Computed values

[r2SCAN] BeGeSb2 in I-42d: V/N = 25.4 A^3/atom
[r2SCAN] intermetallic LaCoIn4 in Cmcm, #63: theoretical density = 7.88 g/cm³, energy relative to competing phases = 39 meV atom⁻¹, cohesive energy of the solid = 3.41 eV/atom, electronic density of states at the Fermi level N(EF) = 0.40 per eV per atom
[HSE06] sodium tin oxide (Na2Sn4O9) in P-3c1, #165: ΔEf = -1.65 eV/atom
[r2SCAN] SrGeO3 in P-1, #2: ΔEf = -2.52 eV/atom
[r2SCAN] intermetallic Nb5Os in Cmmm, #65: modulus of rigidity = 80 GPa, elastic modulus (E) = 213 GPa
[r2SCAN] half-Heusler ScRhTe: V/N = 20.6 A^3/atom
[HSE06+D3] BiMg8In7Se16S4 in P3m1, #156: theoretical band-gap energy = 1.29 eV
[r²SCAN+rVV10] zinc indium tin phosphide (ZnIn2SnP4) in I-4, #82, (101)-oriented surface: γ_surf = 1.03 J/m2
[r²SCAN+rVV10] Cu2CdSiTe2S2 in C2, #5: V/N = 22.9 A^3/atom
[r²SCAN+rVV10] Tl2Ag2GeTe4 in Ibam, #72, neutral Ag-site vacancy, Ag-rich: formation enthalpy = 0.59 eV
[r²SCAN, from the Fermi surface] intermetallic YSc3Ni4 in P2_1/m, #11: ⟨ωp⟩ = 3.08 eV
[r²SCAN+U] manganese tantalum oxide (Mn4Ta2O9) in P-3c1, #165: lowest antisite pair formation energy = 1.48 eV
[r2SCAN] intermetallic Pd4Ag3 in Immm, #71 (remark: −1.78 eV on another face): S adsorption energy (r2SCAN) = -1.242 eV
[HSE06] magnesium chromium oxide (Mg2Cr3O8) in P6_3mc, #186: theoretical minimum direct energy gap = 2.18 eV, theoretical density = 4.12 g/cm³, energy relative to competing phases = 82 meV atom⁻¹
[r2SCAN] beryllium phosphide (BeP2) in C2/c, #15: modulus of rigidity = 78 GPa, elastic modulus (E) = 183 GPa
[G₀W₀@r²SCAN] Mg4CdTe5 in I-4, against: water: one-shot GW band gap = 3.63 eV
[r2SCAN] intermetallic Ba5Sn3 in I4/mcm, #140: bulk modulus B = 23 GPa
[r2SCAN] lithium beryllium phosphide (LiBeP) in P4/nmm, #129: lowest antisite pair formation energy = 1.85 eV
[r2SCAN] intermetallic Ti4MoIr3 in I4/mmm, #139, (001)-oriented surface: work function = 4.08 eV
[r2SCAN] Cd7P10 in Fdd2: bulk modulus B = 62 GPa
[r2SCAN] Sr2CdSbP in Cmc2_1, #36: net magnetic moment μ = 0.00 Bohr magnetons per atom
[r²SCAN+rVV10] copper zinc indium sulfide (CuZn3InS5) in C222_1, #20: V/N = 20.0 A^3/atom
[r²SCAN+rVV10] lanthanum indium oxide (La3InO6) in Ia-3, #206: modulus of rigidity = 37 GPa, elastic modulus (E) = 102 GPa
[r²SCAN+DMFT at 600 K with a fixed double counting] intermetallic VFe14Al in Cmmm, #65, double counting: fixed, kelvin: 600: magnetic-ion PDOS normalized to the total DOS at the poorer DMFT gap edge (0 when the gap is absent or determined by a wide band) = 0.00 %
[r2SCAN] intermetallic FePt5 in Cmmm, #65, neutral Fe-site vacancy: total magnetic moment change ΔM upon vacancy formation = -5.08 μB
[r2SCAN] zirconium tin nitride (Zr2SnN) in P6_3/mmc, #194, (10-10)-oriented surface (remark: on (10−10), with the saddle 0.24 eV below the gas): H2O dissociation barrier starting from the gas-phase molecule at the r2SCAN level = 0.00 eV
[r²SCAN+rVV10] BaS3 in P21212, (111) surface: γ_surf = 0.41 J/m2
[r2SCAN] lutetium molybdenum oxide (Lu2Mo3O12) in C2/c, #15, (010)-oriented surface: γ_surf = 0.45 J/m2
[r2SCAN] KUVO6 in P21/c: ΔEf = -2.92 eV/atom
[r²SCAN, against HSE06's band edges] SiO2 in Pm-3m, #221, B-on-Si substitution: acceptor energy level EA measured from the top of the valence band = 3.51 eV, deepest defect energy level (above the VBM or below the CBM, whichever is closer) = 3.51 eV, defect emission peak energy = 2.30 eV, classical capture barrier = 0.84 eV
[r2SCAN] ordered Hf0.5Zr0.5 in P-6m2, #187, face: (1 1 0): γ_(110) for the most stable termination = 1.93 J/m2, Φ_(110) (most stable termination) = 4.26 eV
[r2SCAN] SmBiO4 in C2/c, (021) surface (remark: 4f levels left out): electron affinity χ from a semilocal functional = 5.25 eV, semilocal ionisation potential IP = E_vac − EV = 6.49 eV